Computed values

| crystal | system | theory | remark | result |
|---|---|---|---|---|
| AlMe3 adsorbed on bare tetragonal SrTiO3(001), SrO-ended | coverage 0.83 per nm², intact | RPBE-D3//r2SCAN+rVV10 | not checked against measurements; the real surface's reconstruction is left out; counts from the monomer, though the vapour can be largely dimers | adsorbate binding energy Eb (more negative = stronger binding) -2.92 eV |
| atomic Cl adsorbed on GaN(10-10), with one F on each top Ga and one H on each top N | coverage 1.01 per nm² | ωB97M-V//r2SCAN+rVV10 | not checked against measurements | adsorbate binding energy Eb (more negative = stronger binding) -0.26 eV; adsorption energy per half Cl2 molecule consumed, free Cl2 as reference 0.99 eV |
| BH3 adsorbed on Mo(110) precovered with 23.2 B per nm² | 1.12 nm² cell | rev-vdW-DF2 | this method missed its lab check on clean surfaces | adsorption energy ΔE_ads (exothermic negative) -2.00 eV; adsorption energy difference from the bare surface (positive if weaker) 0.97 eV |
| GaMe3 adsorbed on bare anatase TiO2(101) | coverage 0.86 per nm², intact | ωB97M-V//r2SCAN+rVV10 | not checked against measurements | adsorbate binding energy Eb (more negative = stronger binding) -1.11 eV |
| atomic O on bare alpha-Al2O3(0001) | coverage 0.73 per nm² | RPA+rSE@PBEsol//r2SCAN+rVV10 | not checked against measurements | adsorbate binding energy Eb (more negative = stronger binding) -1.95 eV |
| SiH4 on the Ge(100)-(2×1):H surface, one H on every dimer atom | coverage 0.78 per nm², intact | r2SCAN+rVV10 | not checked against measurements | adsorbate binding energy Eb (more negative = stronger binding) -0.21 eV |
| butanal adsorbed on diamond(100)-(2×1), with one H on each dimer atom | coverage 0.99 per nm², intact | RPBE-D3//r2SCAN+rVV10 | not checked against measurements | adsorbate binding energy Eb (more negative = stronger binding) -0.39 eV |
| BMe3 adsorbed on Si0.5Ge0.5(100)-(2×1), with one H on each dimer atom | coverage 0.82 per nm², intact | r2SCAN+rVV10 | not checked against measurements; one random arrangement of the alloy | adsorbate binding energy Eb (more negative = stronger binding) -0.30 eV |
| adsorbed Al(CH3CH(CH2)CH3)2Cl on the Al–Sc-terminated (111) surface of Al3Sc | - | r2SCAN+rVV10//rev-vdW-DF2 | the same calculation in rev-vdW-DF2 missed its lab check | adsorption energy ΔE_ads (exothermic negative) -1.96 eV; formation energy (reference phases: Al(s), CH4(g), HCl(g), H2(g)) 2.66 eV |
| ZnEt2 adsorbed on bare β-Mo2N(001) | coverage 0.69 per nm², intact | r2SCAN+rVV10 | this method missed its lab check; the surface is metastable, as it has a lower form; at best metastable, as a reacted form is lower in r2SCAN+rVV10 | adsorbate binding energy Eb (more negative = stronger binding) -2.35 eV |
| H2 on EtCp-precovered Ru(0001) (2.5 EtCp/nm²) | 1.59 nm² cell | RPBE//rev-vdW-DF2 | the same calculation in rev-vdW-DF2 missed its lab check on clean surfaces; an adsorbed state may be short-lived; only a state on top of the layer, and a chemisorbed one may have been missed | adsorption energy ΔE_ads (exothermic negative) 0.04 eV |
| HfF4 on dehydrated amorphous SiO2 with strained, exposed Si and 1.4 free OH/nm² | coverage 0.69 per nm², intact | rev-vdW-DF2//r2SCAN+rVV10 | the same calculation in r2SCAN+rVV10 missed its lab check; partly dissociated, with a bond stretched by over 18%; one small patch, and a learned potential made the glass; the surface is metastable, as it has a lower form; at best metastable, as a reacted form is lower in r2SCAN+rVV10 | adsorbate binding energy Eb (more negative = stronger binding) -2.04 eV |
| Ta(NMe2)5 adsorbed on bare bixbyite Y2O3(111) | coverage 0.52 per nm², intact | r2SCAN+rVV10 | not checked against measurements | adsorbate binding energy Eb (more negative = stronger binding) -2.32 eV |
| Ta(NMe2)5 adsorbed on Si(110), with one H on each top Si atom | coverage 0.80 per nm², intact | RPBE-D3//r2SCAN+rVV10 | not checked against measurements | adsorbate binding energy Eb (more negative = stronger binding) -0.64 eV |
| MoO2Cl2 adsorbate on a substrate-free WS2 monolayer | coverage 0.72 per nm², intact | rev-vdW-DF2//r2SCAN+rVV10 | not checked against measurements | adsorbate binding energy Eb (more negative = stronger binding) -0.38 eV |
| SiI3CH2CHCH2 adsorbed on Si-terminated NiSi2(111) | - | optB88-vdW//rev-vdW-DF2 | the same calculation in rev-vdW-DF2 missed its lab check | adsorption energy ΔE_ads (exothermic negative) -1.41 eV; E_form using CH4, SiH4, HI and H2 gases as references -0.71 eV |